crystal	symmetry	method	ΔH_mix relative to WMoSe4 (Cm) and WHfSe4 (Cm) [meV atom⁻¹]
W2HfMoSe8	No. 1	r²SCAN+D3(BJ)	31.34